Computed values

When the oxidative addition of the H3CH2Si–NH2 bond to AlH is calculated with CCSD(T) at the basis limit, the complex binding energy is 47.02 kJ/mol, the barrier to insertion is 36.56 kJ/mol and the reaction energy E_rxn is -156.29 kJ/mol. When the insertion of GaCl into H3CH2Si-OH is calculated with CCSD(T) at the basis limit, the complex binding energy is 32.37 kJ/mol, the barrier to insertion is 135.80 kJ/mol and the reaction energy E_rxn is 23.71 kJ/mol. When the insertion of SiH2 into FH2Si-OH is calculated with CCSD(T) at the basis limit, the complex binding energy is 52.39 kJ/mol, the barrier to insertion is -34.20 kJ/mol and the reaction energy E_rxn is -175.99 kJ/mol. We ran CCSD(T) at the basis limit on the insertion of GaF into H3Si-PH2 and found that its complex binding energy is 14.64 kJ/mol, its barrier to insertion is 153.96 kJ/mol and its reaction energy E_rxn is -18.13 kJ/mol.